formula; symmetry; case; method; remark; result
Ga3Al5Sb3As5; Cm; -; r²SCAN; -; V/N 25.2 Å^3/atom
beta-LiPb; Pm-3m; -; PBEsol; -; "near-Fermi-level density of states (DOS, window half-width ≈ 0.2 eV) 0.341 states/eV per atom; average Fermi velocity 13.98 10⁵ m/s"
TaC (tantalum carbide); -; film with its surfaces parallel to the (110) planes, around 8 Å in thickness; optB86b-vdW; -; theoretical bandgap 0.00 eV
Si6CN7; Pm; far pair; r²SCAN; doubtful: it includes the strain energy of another functional's geometry; E(pair) − E(isolated defects) -0.066 eV